When the (Si_Zr + Si_Zr) complex in monoclinic O2Zr (#14) (charge +1, spin 1/2, about C1 symmetry, nucleus: Zr with 7 O at 2.05 to 2.26 Å, 2.21 Å from the atom with the most spin) is calculated with PBEsol on HSE06 geometries (remark: the isotropic part is numerically unsure by about 3 MHz; the isotropic part lacks core polarization), the isotropic hyperfine parameter a for zirconium-91 is 8.96 MHz.